First-principles data

formula  space group  functional  ΔHf [eV/atom]
triclinic C18H16Cl2N4O2Se2  #2  r²SCAN+D3(BJ)  -0.2